Computed values

compound; symmetry; system; method; result
TiV₂CN₂; P-3m1; with the lattice vectors of TiNb₂CN₂; r2SCAN+SOC; density of states within about 0.2 eV of the Fermi energy 0.756 states/eV per atom
intermetallic HfAgNiAl; P6₃mc; -; DFT (r2SCAN); density of states within about 0.2 eV of the Fermi energy 0.556 states/eV per atom
RhPdZnAl; P4mm; at 6 GPa; rSCAN; "density of states within about 0.2 eV of the Fermi energy 0.281 states/eV per atom; Fermi velocity averaged over the Fermi surface 6.393 10⁵ m/s"
As₄Te₃; R-3m; -; hybrid DFT (HSE06); density of states within about 0.2 eV of the Fermi energy 0.072 states/eV per atom